Crystal & Symmetry & expt. & Functional & Result \\
\hline
Zr2Zn3Al & R-3m, rhombohedral & - & DFT (r2SCAN) & D_calc 6.68 g cm⁻³; formation energy ΔE_cp relative to the most competing phases 1 meV/atom; cohesion energy 3.68 eV/atom; D(E_F) 0.43 per eV per atom \\
MnRhBi3 & Cmmm, orthorhombic & - & r2SCAN+rVV10 & D_calc 10.41 g cm⁻³; formation energy ΔE_cp relative to the most competing phases 22 meV/atom; cohesion energy 3.55 eV/atom; D(E_F) 0.38 per eV per atom \\
AsSe2 & C2, monoclinic & - & r2SCAN+D4 & D_calc 4.78 g cm⁻³; formation energy ΔE_cp relative to the most competing phases 15 meV/atom \\
monocalcium aluminate & P4122, tetragonal & CaAl2O4 (monoclinic, P21/c): density = 2.98 g/cm³ (298 K) & DFT (r2SCAN) & D_calc 3.58 g cm⁻³; formation energy ΔE_cp relative to the most competing phases 177 meV/atom; cohesion energy 6.10 eV/atom \\